Relaxed structures from a DFT study of Cl on S's site beside Cl on S's site in the same plane in free-standing monolayer 2H-MoS2

They can include metastable forms and reference structures, such as a clean host or a free molecule. Learned potentials proposed many of the starting structures, and made any amorphous part.

A slab (Cl2Mo36S70, charge -2, net moment 2 μB), relaxed in r2SCAN+rVV10:
108
Lattice="19.0338 0 0 -9.5169 16.4837 0 0 0 19" pbc="T T F"
S 3.156 1.818 7.728
S 6.349 1.82 7.733
S 1.637 4.634 7.654
S 4.77 4.579 7.726
S 7.939 4.573 7.74
S -3.178 7.328 7.749
S -0.003 7.322 7.739
S 3.18 7.347 7.731
S 6.35 7.332 7.739
S 1.583 10.088 7.743
S 9.522 1.824 7.751
S 12.706 1.826 7.772
S -1.597 4.56 7.816
S 11.107 4.57 7.753
S 14.27 4.565 7.76
S 9.522 7.325 7.75
S 12.693 7.324 7.758
S -4.759 10.081 7.761
S -1.59 10.071 7.757
S 4.76 10.086 7.751
S 7.935 10.08 7.761
S 11.105 10.077 7.764
S -6.351 12.828 7.778
S -3.178 12.825 7.763
S -0.002 12.826 7.757
S 3.175 12.832 7.763
S 6.348 12.831 7.777
S 9.518 12.825 7.785
S -7.968 15.573 7.808
S -4.78 15.568 7.768
S -1.589 15.565 7.755
S 1.593 15.57 7.764
S 4.777 15.581 7.788
S 7.946 15.576 7.826
S -0.05 1.827 7.874
S 15.929 1.852 7.852
Mo 1.58 2.883 9.206
Mo 0.092 5.443 9.246
Mo 6.34 0.002 9.306
Mo 12.686 -0.001 9.331
Mo 4.763 2.744 9.272
Mo 7.928 2.741 9.297
Mo 11.101 2.74 9.313
Mo 14.266 2.753 9.343
Mo 3.183 5.509 9.279
Mo 6.35 5.494 9.287
Mo 9.517 5.489 9.301
Mo 12.685 5.489 9.312
Mo 15.822 5.512 9.292
Mo -4.756 8.249 9.311
Mo -1.591 8.238 9.311
Mo 4.762 8.247 9.295
Mo 7.931 8.238 9.304
Mo 11.104 8.24 9.31
Mo 1.59 8.252 9.286
Mo -6.342 10.988 9.322
Mo -3.169 10.993 9.316
Mo -0.002 10.993 9.308
Mo 3.168 10.992 9.308
Mo 6.342 10.987 9.316
Mo 9.52 10.983 9.325
Mo -4.756 13.74 9.326
Mo -1.589 13.738 9.314
Mo 1.582 13.738 9.317
Mo 4.752 13.739 9.332
Mo 11.104 13.731 9.35
Mo -6.364 16.479 9.332
Mo -0.003 16.482 9.311
Mo -1.551 2.814 9.428
Mo 7.93 13.722 9.35
Mo 9.516 16.435 9.414
Mo 6.351 16.46 9.373
S 3.116 1.893 10.802
S 4.76 4.573 10.83
S 7.925 4.574 10.849
S 0.015 7.283 10.818
S 3.171 7.33 10.843
S 6.33 1.837 10.851
S 9.506 1.831 10.862
S 12.675 1.831 10.885
S 15.845 1.842 10.907
S 1.605 4.587 10.885
S 11.096 4.575 10.865
S 14.266 4.587 10.884
S -3.169 7.324 10.868
S 6.341 7.319 10.85
S 9.515 7.319 10.859
S 12.691 7.325 10.863
S -4.751 10.073 10.873
S -1.58 10.067 10.865
S 1.581 10.066 10.858
S 4.751 10.067 10.861
S 7.927 10.06 10.868
S 11.107 10.062 10.874
S -6.331 12.811 10.886
S -3.167 12.822 10.877
S -0.004 12.819 10.869
S 3.161 12.814 10.874
S 6.33 12.801 10.887
S 9.52 12.797 10.899
S -7.899 15.542 10.924
S 7.91 15.514 10.931
S -4.757 15.581 10.874
S -1.592 15.573 10.865
S 1.574 15.566 10.875
S 4.739 15.559 10.903
Cl -0.104 1.65 11.295
Cl -1.548 4.53 11.346

A slab (Cl2Mo36S70, charge -2), relaxed in r2SCAN+rVV10:
108
Lattice="19.0338 0 0 -9.5169 16.4837 0 0 0 19" pbc="T T F"
S -0.002 1.827 7.441
S 3.167 1.847 7.438
S 1.613 4.649 7.422
S 6.354 1.828 7.483
S 9.529 1.828 7.519
S 12.717 1.832 7.548
S 4.772 4.59 7.48
S 7.946 4.577 7.509
S 11.124 4.573 7.54
S -3.166 7.292 7.547
S -0.008 7.298 7.522
S 3.178 7.348 7.498
S 6.353 7.332 7.505
S 9.53 7.323 7.524
S 12.706 7.319 7.547
S -4.751 10.064 7.529
S -1.588 10.057 7.529
S 1.58 10.074 7.509
S 4.76 10.08 7.509
S 7.934 10.073 7.512
S 11.113 10.068 7.521
S -6.341 12.815 7.5
S -3.174 12.816 7.511
S -0.003 12.818 7.514
S 3.17 12.824 7.513
S 6.341 12.822 7.509
S 9.516 12.814 7.503
S -7.963 15.561 7.471
S -4.775 15.571 7.489
S -1.586 15.565 7.506
S 1.591 15.569 7.522
S 4.767 15.582 7.53
S 7.923 15.556 7.486
S 15.951 1.873 7.647
S 14.302 4.573 7.581
S -1.578 4.392 7.734
Mo 1.547 2.852 8.912
Mo 3.133 0.016 9.019
Mo 6.332 0.004 9.046
Mo 18.98 0.033 8.994
Mo 4.756 2.748 9.014
Mo 3.184 5.505 9.036
Mo -7.931 13.734 9.042
Mo 7.925 2.739 9.059
Mo 11.106 2.733 9.091
Mo 14.26 2.753 9.134
Mo -3.19 5.528 9.14
Mo 0.087 5.463 9.055
Mo 6.349 5.495 9.051
Mo 9.521 5.49 9.078
Mo 12.695 5.495 9.11
Mo -4.743 8.246 9.102
Mo -1.587 8.228 9.093
Mo 1.587 8.244 9.064
Mo 4.762 8.247 9.06
Mo 7.933 8.242 9.068
Mo 11.109 8.244 9.085
Mo -6.339 10.997 9.072
Mo -3.17 10.993 9.077
Mo 0 10.988 9.071
Mo 3.169 10.989 9.064
Mo 6.345 10.993 9.065
Mo 9.521 10.989 9.066
Mo -4.766 13.744 9.055
Mo -1.591 13.737 9.065
Mo 1.582 13.733 9.07
Mo 4.757 13.733 9.071
Mo 7.933 13.73 9.059
Mo -0.006 16.479 9.07
Mo 3.172 16.477 9.089
Mo 6.361 16.459 9.099
Mo -1.334 2.469 9.293
S 3.069 1.879 10.52
S 6.311 1.83 10.599
S 9.499 1.823 10.628
S 1.611 4.547 10.621
S 4.757 4.563 10.586
S 7.921 4.571 10.616
S 11.093 4.571 10.645
S 0.027 7.296 10.618
S 3.176 7.321 10.61
S 6.343 7.32 10.615
S 9.514 7.326 10.629
S -4.757 10.093 10.638
S -1.58 10.075 10.633
S 1.588 10.07 10.622
S 4.759 10.075 10.618
S 7.932 10.076 10.621
S 11.105 10.085 10.629
S -6.349 12.843 10.617
S -3.182 12.836 10.622
S -0.006 12.821 10.623
S 3.169 12.816 10.623
S 6.35 12.824 10.622
S 9.526 12.829 10.611
S 4.762 15.549 10.64
S -7.982 15.62 10.568
S -4.798 15.596 10.588
S -1.608 15.572 10.615
S 1.574 15.558 10.631
S 7.956 15.571 10.638
S 12.673 1.811 10.665
S 15.844 1.777 10.697
S 14.265 4.582 10.676
S 12.688 7.338 10.652
S -3.165 7.355 10.681
Cl -1.597 4.559 10.807
Cl -0.241 1.934 11.578

A slab (Cl2Mo36S70, charge -2, net moment 4 μB), relaxed in r2SCAN+rVV10:
108
Lattice="19.0338 0 0 -9.5169 16.4837 0 0 0 19" pbc="T T F"
S 6.342 1.828 7.844
S 9.502 1.822 7.828
S 12.656 1.814 7.815
S 15.792 1.786 7.767
S 7.93 4.578 7.837
S 11.097 4.575 7.826
S 14.254 4.572 7.811
S -3.16 7.333 7.835
S 6.351 7.33 7.844
S 9.521 7.328 7.833
S 12.694 7.324 7.833
S -4.756 10.078 7.835
S -1.583 10.062 7.849
S 1.585 10.07 7.85
S 4.76 10.076 7.844
S 7.935 10.078 7.84
S 11.105 10.077 7.838
S -6.348 12.827 7.845
S -3.176 12.818 7.841
S -0.009 12.812 7.839
S 3.161 12.811 7.835
S 6.345 12.821 7.841
S 9.516 12.829 7.85
S 4.737 15.546 7.825
S -1.598 15.56 7.836
S 1.566 15.553 7.826
S 7.932 15.562 7.846
S 0.021 1.849 7.94
S 3.179 1.847 7.866
S -1.562 4.595 7.914
S 1.61 4.598 7.878
S 4.766 4.585 7.858
S 0.021 7.317 7.872
S 3.181 7.331 7.86
S -7.938 15.581 7.866
S -4.769 15.573 7.851
Mo 17.29 2.678 9.309
Mo 3.18 0.012 9.418
Mo 4.777 2.747 9.413
Mo 7.934 2.744 9.39
Mo 11.087 2.737 9.378
Mo 14.239 2.727 9.368
Mo 1.671 2.81 9.443
Mo 3.195 5.509 9.428
Mo 6.359 5.5 9.399
Mo 9.519 5.493 9.385
Mo 12.685 5.482 9.382
Mo 15.801 5.491 9.357
Mo -4.755 8.247 9.384
Mo -1.57 8.242 9.413
Mo 7.939 8.244 9.392
Mo 11.109 8.241 9.387
Mo 1.596 8.255 9.418
Mo 4.772 8.252 9.403
Mo -6.343 10.988 9.393
Mo -3.171 10.988 9.395
Mo -0.006 10.99 9.401
Mo 3.171 10.992 9.398
Mo 6.345 10.99 9.395
Mo 9.52 10.992 9.395
Mo -7.93 13.737 9.406
Mo -4.756 13.737 9.398
Mo -1.59 13.732 9.393
Mo 1.576 13.731 9.389
Mo 4.743 13.727 9.389
Mo 7.922 13.738 9.405
Mo 9.488 16.444 9.42
Mo -3.173 16.475 9.398
Mo -0.009 16.475 9.385
Mo 3.147 16.468 9.377
Mo 6.315 16.464 9.382
Mo 0.083 5.524 9.452
S 9.514 1.823 10.941
S 12.666 1.818 10.929
S 15.809 1.81 10.944
S 7.944 4.576 10.945
S 11.102 4.569 10.936
S 14.259 4.552 10.941
S -3.183 7.306 10.935
S 9.527 7.324 10.942
S 12.695 7.319 10.934
S -4.758 10.07 10.947
S 7.936 10.075 10.948
S 11.107 10.069 10.945
S 3.162 12.821 10.948
S 6.333 12.819 10.95
S -1.586 15.562 10.948
S 1.574 15.562 10.941
S 4.733 15.559 10.937
S 3.221 1.834 10.982
S 6.365 1.824 10.955
S 1.651 4.615 11.01
S 4.793 4.585 10.965
S 6.361 7.332 10.951
S 0.021 7.362 10.982
S 3.196 7.351 10.97
S -1.59 10.076 10.957
S 1.588 10.091 10.961
S 4.763 10.083 10.953
S -6.341 12.815 10.952
S -3.172 12.817 10.95
S -0.006 12.823 10.951
S 9.514 12.819 10.954
S -7.932 15.556 10.961
S -4.753 15.563 10.958
S 7.891 15.559 10.967
Cl 0.091 1.823 11.181
Cl -1.472 4.607 11.233

A slab (Cl2Mo36S70, charge -2, net moment 2 μB), relaxed in HSE06:
108
Lattice="18.902 0 0 -9.451 16.3696 0 0 0 19" pbc="T T F"
S 15.678 1.751 7.75
S 6.296 1.817 7.826
S 9.433 1.807 7.808
S 12.563 1.792 7.795
S 7.875 4.547 7.817
S 11.017 4.539 7.797
S 14.153 4.523 7.776
S 4.732 4.56 7.845
S -3.126 7.305 7.795
S 6.305 7.284 7.829
S 9.455 7.279 7.81
S 12.61 7.276 7.803
S -4.719 10.017 7.809
S -1.565 10 7.835
S 1.574 10.005 7.842
S 4.724 10.01 7.834
S 7.877 10.01 7.825
S 11.029 10.012 7.816
S -6.303 12.743 7.825
S -3.154 12.734 7.824
S -0.01 12.725 7.827
S 3.135 12.721 7.826
S 6.293 12.727 7.833
S 9.446 12.741 7.836
S 1.552 15.442 7.812
S 4.697 15.428 7.817
S 7.863 15.438 7.831
S -4.735 15.468 7.836
S -1.588 15.453 7.821
S 0.042 1.824 7.947
S 3.155 1.835 7.866
S -1.525 4.557 7.901
S 1.605 4.59 7.874
S 0.03 7.269 7.87
S 3.16 7.294 7.853
S -7.881 15.479 7.862
Mo 17.157 2.646 9.288
Mo 11.008 2.717 9.348
Mo 14.134 2.691 9.339
Mo 12.597 5.442 9.338
Mo 15.701 5.468 9.29
Mo -4.716 8.195 9.345
Mo 3.169 0.007 9.402
Mo 4.751 2.734 9.391
Mo 7.879 2.725 9.364
Mo 1.667 2.842 9.437
Mo 3.181 5.49 9.415
Mo 6.319 5.465 9.375
Mo 9.457 5.455 9.354
Mo -1.556 8.192 9.392
Mo 1.587 8.21 9.408
Mo 4.74 8.202 9.386
Mo 7.887 8.189 9.367
Mo 11.035 8.184 9.352
Mo -6.295 10.915 9.363
Mo -3.15 10.916 9.37
Mo -0.004 10.921 9.384
Mo 3.147 10.918 9.383
Mo 6.3 10.913 9.377
Mo 9.454 10.914 9.37
Mo -7.874 13.636 9.382
Mo -4.723 13.643 9.376
Mo -1.581 13.64 9.373
Mo 1.56 13.636 9.372
Mo 4.703 13.626 9.375
Mo 7.856 13.634 9.39
Mo 6.262 16.331 9.37
Mo 9.386 16.299 9.412
Mo -3.149 16.365 9.376
Mo -0.012 16.362 9.362
Mo 3.119 16.352 9.357
Mo 0.088 5.504 9.458
S 6.324 1.816 10.925
S 9.449 1.814 10.907
S 12.572 1.806 10.898
S 15.689 1.79 10.917
S 7.896 4.547 10.91
S 11.033 4.54 10.894
S 14.18 4.525 10.878
S 4.769 4.559 10.937
S -3.159 7.246 10.89
S 6.323 7.284 10.922
S 9.469 7.273 10.903
S 12.615 7.264 10.885
S -4.724 9.996 10.909
S -1.582 10.013 10.929
S 1.576 10.03 10.941
S 4.731 10.016 10.93
S 7.885 10.003 10.917
S 11.036 9.996 10.906
S -6.296 12.724 10.92
S -3.153 12.729 10.921
S -0.011 12.738 10.927
S 3.133 12.733 10.927
S 6.282 12.722 10.928
S 9.45 12.724 10.925
S -7.875 15.437 10.93
S 4.686 15.445 10.916
S -4.713 15.453 10.933
S -1.576 15.457 10.92
S 1.556 15.456 10.914
S 3.211 1.829 10.952
S 1.656 4.619 11.008
S 0.017 7.332 10.97
S 3.181 7.314 10.951
S 7.811 15.432 10.962
Cl 0.134 1.766 11.158
Cl -1.391 4.541 11.25

A slab (Cl2Mo36S70, charge +2), relaxed in HSE06:
108
Lattice="18.902 0 0 -9.451 16.3696 0 0 0 19" pbc="T T F"
S 3.129 1.843 7.918
S 6.295 1.826 7.889
S 9.455 1.824 7.883
S 12.618 1.83 7.898
S 15.783 1.837 7.929
S 1.573 4.546 7.933
S 4.723 4.552 7.901
S 7.876 4.551 7.884
S 11.029 4.553 7.889
S 14.186 4.566 7.917
S 0.011 7.244 7.918
S -3.162 7.255 7.912
S 3.154 7.27 7.901
S 6.303 7.276 7.886
S 9.451 7.277 7.884
S 12.599 7.275 7.896
S -4.729 9.998 7.889
S -1.575 9.986 7.893
S 1.579 9.994 7.889
S 4.729 10.001 7.884
S 7.878 10.002 7.884
S 11.024 10.002 7.886
S -6.307 12.731 7.889
S -3.155 12.729 7.883
S 0.002 12.727 7.881
S 3.157 12.732 7.883
S 6.307 12.731 7.889
S 9.45 12.729 7.896
S -7.899 15.46 7.912
S -4.741 15.469 7.893
S -1.578 15.463 7.881
S 1.584 15.465 7.882
S 4.744 15.468 7.898
S 7.897 15.459 7.917
S -0.016 1.816 7.98
S -1.586 4.534 7.98
Mo 6.298 0.004 9.433
Mo 9.454 0.002 9.428
Mo 12.608 0.003 9.438
Mo 7.878 2.732 9.433
Mo 11.028 2.734 9.437
Mo 6.306 5.461 9.44
Mo 9.45 5.46 9.435
Mo 4.732 8.187 9.44
Mo 7.877 8.185 9.434
Mo 11.022 8.186 9.438
Mo -3.152 10.909 9.435
Mo 0.002 10.909 9.433
Mo 3.155 10.913 9.433
Mo 6.303 10.91 9.435
Mo 9.451 10.908 9.438
Mo 12.598 10.911 9.436
Mo -4.729 13.641 9.435
Mo -1.576 13.641 9.427
Mo 1.579 13.642 9.428
Mo 4.731 13.639 9.437
Mo 3.138 0.007 9.453
Mo 15.763 0.002 9.465
Mo 1.584 2.741 9.493
Mo 4.73 2.734 9.453
Mo 14.185 2.737 9.465
Mo 17.307 2.717 9.51
Mo 0.016 5.457 9.493
Mo 3.161 5.462 9.467
Mo 12.592 5.461 9.453
Mo 15.725 5.472 9.488
Mo -1.575 8.169 9.453
Mo 1.583 8.185 9.453
Mo 14.169 8.189 9.45
Mo 7.875 13.63 9.453
Mo 11.026 13.632 9.45
Mo 9.452 16.339 9.488
S 3.177 1.818 11.011
S 6.314 1.817 10.987
S 9.451 1.818 10.98
S 12.591 1.818 10.993
S 15.719 1.8 11.027
S 7.881 4.548 10.985
S 11.011 4.548 10.991
S 1.61 4.566 11.025
S 4.75 4.554 11.003
S 14.142 4.556 11.016
S -3.167 7.305 11.01
S 0.013 7.298 11.011
S 3.169 7.293 11.003
S 6.309 7.28 10.988
S 9.447 7.277 10.986
S 12.586 7.285 10.997
S -4.73 10.014 10.989
S -1.574 10.006 10.986
S 1.581 10.016 10.987
S 4.729 10.007 10.985
S 7.875 9.999 10.986
S 11.024 10.002 10.987
S -6.293 12.723 10.989
S -3.148 12.733 10.979
S 0.001 12.734 10.976
S 3.15 12.732 10.98
S 6.294 12.718 10.991
S 9.452 12.713 10.997
S -7.858 15.43 11.01
S 7.867 15.425 11.016
S -4.722 15.459 10.986
S -1.573 15.459 10.976
S 1.575 15.459 10.978
S 4.72 15.451 10.993
Cl 0.009 1.801 11.119
Cl -1.586 4.563 11.119

A slab (Cl2Mo36S70, charge +1, net moment 1 μB), relaxed in HSE06:
108
Lattice="18.902 0 0 -9.451 16.3696 0 0 0 19" pbc="T T F"
S 9.45 1.823 7.846
S 12.604 1.828 7.845
S 15.76 1.823 7.845
S -0.002 12.726 7.848
S 3.154 12.728 7.847
S -1.581 15.461 7.848
S 1.578 15.461 7.842
S 4.736 15.457 7.845
S 0.001 1.796 7.929
S 3.128 1.839 7.892
S 6.293 1.823 7.858
S 1.565 4.541 7.912
S 4.717 4.55 7.873
S -1.593 4.562 7.926
S 7.873 4.551 7.854
S 11.027 4.556 7.857
S 14.184 4.575 7.881
S 0.007 7.246 7.892
S -3.162 7.26 7.886
S 3.149 7.267 7.873
S 6.3 7.275 7.859
S 9.451 7.278 7.857
S 12.6 7.281 7.867
S -4.728 10 7.863
S -1.577 9.988 7.864
S 1.575 9.995 7.858
S 4.728 9.999 7.855
S 7.878 10.002 7.857
S 11.025 10.003 7.861
S -6.305 12.731 7.863
S -3.156 12.729 7.854
S 6.31 12.728 7.857
S 9.455 12.728 7.868
S -7.895 15.458 7.887
S -4.74 15.466 7.864
S 7.904 15.453 7.883
Mo 3.142 0.002 9.427
Mo 6.299 0.001 9.402
Mo 9.452 0.001 9.391
Mo 12.606 0.003 9.39
Mo 4.731 2.731 9.422
Mo 7.877 2.73 9.4
Mo 11.025 2.73 9.396
Mo 14.166 2.741 9.402
Mo 17.311 2.722 9.376
Mo 3.156 5.459 9.438
Mo 6.303 5.459 9.41
Mo 9.448 5.459 9.403
Mo 12.592 5.465 9.419
Mo -1.577 8.176 9.426
Mo 1.581 8.188 9.422
Mo 4.729 8.185 9.41
Mo 7.875 8.184 9.406
Mo 11.022 8.187 9.411
Mo 14.169 8.192 9.424
Mo -3.152 10.912 9.407
Mo 0 10.911 9.403
Mo 3.152 10.913 9.4
Mo 6.301 10.909 9.404
Mo 9.451 10.909 9.411
Mo 12.6 10.912 9.41
Mo -4.727 13.641 9.407
Mo -1.576 13.641 9.396
Mo 1.576 13.641 9.391
Mo 4.726 13.639 9.397
Mo 7.879 13.629 9.42
Mo 11.029 13.631 9.424
Mo 6.306 16.354 9.403
Mo 1.581 2.731 9.469
Mo 0.007 5.46 9.467
Mo 15.73 5.477 9.458
Mo 9.458 16.341 9.461
S 9.453 1.815 10.943
S 12.596 1.816 10.945
S 15.749 1.818 10.928
S 0.002 12.736 10.943
S 3.149 12.735 10.944
S -1.57 15.46 10.943
S 1.578 15.462 10.936
S 4.72 15.457 10.945
S 3.184 1.816 10.98
S 6.316 1.815 10.955
S 7.879 4.545 10.952
S 11.013 4.543 10.953
S 14.142 4.541 10.97
S 1.601 4.562 10.996
S 4.746 4.55 10.972
S -3.168 7.306 10.984
S 0.014 7.305 10.98
S 3.163 7.291 10.972
S 6.305 7.278 10.957
S 9.447 7.274 10.955
S 12.587 7.283 10.968
S -4.728 10.015 10.962
S -1.574 10.01 10.958
S 1.579 10.018 10.956
S 4.726 10.007 10.953
S 7.873 10 10.956
S 11.025 10.002 10.96
S -6.291 12.723 10.962
S -3.145 12.734 10.95
S 6.29 12.722 10.954
S 9.451 12.716 10.969
S -7.857 15.429 10.985
S 7.853 15.433 10.972
S -4.718 15.458 10.959
Cl -1.575 4.628 11.149
Cl 0.078 1.774 11.158

A slab (Cl2Mo36S70, charge +1, net moment 1 μB), relaxed in HSE06:
108
Lattice="18.902 0 0 -9.451 16.3696 0 0 0 19" pbc="T T F"
S 9.449 1.823 7.845
S 12.603 1.829 7.845
S 15.76 1.824 7.845
S -0.003 12.725 7.846
S 3.153 12.728 7.844
S -1.582 15.46 7.846
S 1.577 15.461 7.841
S 4.735 15.457 7.843
S 0.004 1.795 7.926
S 3.128 1.838 7.891
S 6.292 1.823 7.857
S 1.564 4.541 7.912
S 4.717 4.549 7.872
S -1.594 4.558 7.93
S 7.872 4.551 7.853
S 11.027 4.556 7.856
S 14.184 4.575 7.883
S 0.005 7.245 7.892
S -3.162 7.259 7.887
S 3.148 7.266 7.872
S 6.299 7.274 7.857
S 9.451 7.278 7.856
S 12.6 7.28 7.867
S -4.729 9.999 7.863
S -1.578 9.987 7.864
S 1.574 9.994 7.857
S 4.727 9.998 7.853
S 7.878 10.001 7.855
S 11.024 10.002 7.86
S -6.306 12.73 7.862
S -3.157 12.728 7.854
S 6.309 12.728 7.855
S 9.455 12.728 7.866
S -7.895 15.457 7.886
S -4.741 15.465 7.863
S 7.903 15.452 7.88
Mo 3.142 0.002 9.426
Mo 6.298 0.001 9.401
Mo 9.451 0.001 9.389
Mo 12.605 0.002 9.389
Mo 4.731 2.73 9.421
Mo 7.876 2.729 9.399
Mo 11.024 2.729 9.396
Mo 14.165 2.741 9.403
Mo 17.315 2.716 9.377
Mo 3.155 5.459 9.438
Mo 6.302 5.458 9.409
Mo 9.447 5.458 9.403
Mo 12.591 5.464 9.42
Mo -1.578 8.176 9.427
Mo 1.58 8.188 9.421
Mo 4.728 8.185 9.408
Mo 7.875 8.184 9.404
Mo 11.022 8.186 9.411
Mo 14.168 8.191 9.424
Mo -3.152 10.911 9.407
Mo 0 10.91 9.401
Mo 3.152 10.913 9.398
Mo 6.301 10.909 9.402
Mo 9.45 10.908 9.41
Mo 12.599 10.911 9.41
Mo -4.728 13.64 9.406
Mo -1.576 13.64 9.394
Mo 1.576 13.64 9.389
Mo 4.726 13.639 9.395
Mo 7.878 13.628 9.418
Mo 11.028 13.63 9.423
Mo 6.306 16.354 9.401
Mo 1.582 2.731 9.468
Mo 0.005 5.46 9.47
Mo 15.729 5.477 9.462
Mo 9.458 16.34 9.458
S 9.452 1.815 10.942
S 12.595 1.815 10.944
S 15.748 1.816 10.928
S -3.146 12.734 10.949
S 0.002 12.736 10.941
S 3.148 12.735 10.941
S -1.571 15.459 10.941
S 1.577 15.461 10.934
S 4.72 15.456 10.943
S 3.183 1.815 10.979
S 6.315 1.814 10.954
S 7.879 4.545 10.951
S 11.012 4.542 10.953
S 14.14 4.541 10.972
S 1.602 4.561 10.996
S 4.745 4.55 10.971
S -3.169 7.307 10.985
S 0.015 7.306 10.98
S 3.163 7.291 10.971
S 6.305 7.278 10.956
S 9.445 7.274 10.955
S 12.586 7.283 10.969
S -4.729 10.015 10.962
S -1.574 10.011 10.958
S 1.579 10.018 10.954
S 4.725 10.007 10.951
S 7.872 10 10.954
S 11.023 10.002 10.959
S -6.292 12.723 10.961
S 6.29 12.722 10.952
S 9.45 12.715 10.967
S -7.858 15.428 10.983
S 7.853 15.432 10.969
S -4.719 15.457 10.958
Cl 0.07 1.777 11.15
Cl -1.576 4.638 11.159

A slab (Cl2Mo36S70, net moment 2 μB), relaxed in HSE06:
108
Lattice="18.902 0 0 -9.451 16.3696 0 0 0 19" pbc="T T F"
S 15.646 1.755 7.805
S 3.149 1.847 7.94
S 6.298 1.821 7.913
S 9.436 1.815 7.897
S 12.562 1.81 7.883
S 4.739 4.555 7.929
S 7.883 4.551 7.91
S 11.031 4.553 7.906
S 14.193 4.565 7.925
S -3.147 7.249 7.938
S 0.025 7.259 7.94
S 3.165 7.281 7.93
S 6.313 7.281 7.915
S 9.461 7.28 7.911
S 12.61 7.277 7.919
S -4.723 9.997 7.917
S -1.575 9.984 7.921
S 1.577 9.998 7.913
S 4.734 10.005 7.91
S 7.886 10.007 7.911
S 11.032 10.005 7.914
S -6.304 12.735 7.917
S -3.158 12.726 7.91
S -0.011 12.72 7.902
S 3.141 12.719 7.898
S 6.309 12.732 7.907
S 9.458 12.737 7.919
S 1.555 15.447 7.89
S 4.7 15.428 7.884
S -7.896 15.474 7.938
S -4.741 15.468 7.92
S -1.59 15.455 7.902
S 7.901 15.463 7.926
S 0.026 1.838 7.979
S -1.544 4.561 7.977
S 1.604 4.562 7.965
Mo 17.149 2.627 9.32
Mo 11.01 2.722 9.444
Mo 14.135 2.709 9.43
Mo 1.566 13.633 9.444
Mo 4.713 13.628 9.445
Mo 6.265 16.341 9.431
Mo -0.01 16.363 9.444
Mo 3.13 16.356 9.434
Mo 3.144 0.01 9.48
Mo 6.298 0 9.459
Mo 4.745 2.73 9.478
Mo 7.878 2.727 9.455
Mo 1.638 2.773 9.515
Mo -3.15 5.459 9.499
Mo 0.072 5.486 9.515
Mo 3.185 5.475 9.494
Mo 6.32 5.463 9.466
Mo 9.459 5.459 9.456
Mo 12.602 5.456 9.464
Mo -4.722 8.186 9.474
Mo -1.568 8.172 9.48
Mo 1.588 8.199 9.479
Mo 4.742 8.196 9.466
Mo 7.887 8.19 9.46
Mo 11.033 8.187 9.463
Mo -6.298 10.913 9.463
Mo -3.15 10.909 9.462
Mo 0 10.909 9.459
Mo 3.152 10.914 9.455
Mo 6.308 10.917 9.456
Mo 9.457 10.915 9.463
Mo -7.872 13.642 9.474
Mo -4.728 13.641 9.462
Mo -1.581 13.636 9.452
Mo 7.877 13.64 9.465
Mo -9.447 16.366 9.5
S 3.197 1.821 11.04
S 6.321 1.813 11.013
S 9.448 1.809 10.997
S 12.576 1.803 10.986
S 15.695 1.785 10.984
S 7.893 4.546 11.007
S 11.024 4.538 11.001
S 14.159 4.518 11.002
S 4.767 4.554 11.027
S -3.157 7.285 11.028
S 0.027 7.312 11.041
S 3.179 7.306 11.027
S 6.319 7.284 11.012
S 9.459 7.276 11.007
S 12.6 7.273 11.015
S -4.724 10.009 11.014
S -1.574 10.005 11.013
S 1.582 10.022 11.014
S 4.734 10.016 11.007
S 7.881 10.008 11.007
S 11.031 10.005 11.011
S -6.294 12.729 11.014
S -3.149 12.731 11.006
S -0.004 12.732 10.999
S 3.142 12.732 10.998
S 6.293 12.733 11.002
S 9.45 12.73 11.016
S -7.869 15.447 11.028
S 4.7 15.444 10.987
S -4.723 15.459 11.012
S -1.576 15.455 10.999
S 1.565 15.453 10.989
S 7.844 15.457 11.003
S 1.641 4.584 11.056
Cl 0.084 1.803 11.195
Cl -1.546 4.625 11.193
